With GGA-PBEsol, we obtain for the Ti2CrCN2(001) surface in Immm (13.3 Å thick) a surface energy per unit area of 2.75 J/m^2.

Calculations on Co3Ga2 in P4/mmm with HSE03 (remark: doubtful: the cells may be in different spin or electronic states, so their differences needn't come from the stated change) yield a D(E) averaged from about 0.2 eV below to about 0.2 eV above E_F of 0.374 states/eV per atom, a spin polarization near the Fermi level of -16.29 % and a maximum local spin moment of 2.276 μB.

With WC, we obtain for BaO in P42/mnm (remark: doubtful: it includes the strain energy of another functional's geometry) a formation energy per atom of -2.48 eV/atom. Experimentally, BaO (Fm-3m) has a formation enthalpy of -559 kJ/mol, or -2.9 eV/atom (298 K).

With LDA, we obtain for a V_Ni^{×} center in NiCuAl4 in P-3m1 (24-atom simulation cell, with respect to the elemental phases) (remark: doubtful: it includes the strain energy of another functional's geometry) a defect formation enthalpy ΔH_f of 1.72 eV.

With GGA-PBEsol, we obtain for a (110)-oriented slab of MgTaPt2 (t ≈ 12 Å, outermost Mg atoms replaced with In) a vacuum work function of 4.69 eV.

With HSE, we obtain for a (010)-oriented slab of MgOsO4 (~13 Å thick ({110} of the parent tetragonal lattice), outermost O replaced by S) (remark: doubtful: the result may have an error that comes from the set-up or the analysis) a maximum local spin moment of 0.823 μB.

Calculations on the Y3PdAg2(110) surface in P4/mmm (5.0 Å thick) with HSE yield a calculated energy band gap of 0.00 eV.

With r²SCAN, we obtain for MnCoPd2Ni8 in I4mm a D(E) averaged from about 0.4 eV below to about 0.4 eV above E_F of 0.948 states/eV per atom, a spin polarization near the Fermi level of -66.19 %, a Voigt–Reuss–Hill shear modulus of 87.44 GPa, a VRH-averaged elastic modulus E of 228.4 GPa, a maximum local spin moment of 3.739 μB and a mixing energy relative to CoPdNi4 and MnPdNi4 in the P4mm structure of -16.70 meV per atom.

With r²SCAN, we obtain for the (10-11) surface of hexagonal ZrO in P-62m (5.2 Å film) a calculated energy band gap of 0.00 eV.

With HSE, we obtain for an In_Si^{×} center in a sheet of InSiTe3 (periodic cell with 30 atoms) a vacuum work function of 5.55 eV.

Calculations on the La2AgSn2(100) surface in P4/mbm (15.2 Å thick) with r²SCAN+SOC yield a D(E) averaged from about 0.2 eV below to about 0.2 eV above E_F of 0.647 states/eV per atom.

Calculations on a neutral O vacancy (site 3 of 4) in MgHfTi2O7 in C2 (33-atom cell, from the pure elements) with r²SCAN yield a defect formation enthalpy ΔH_f of 6.05 eV.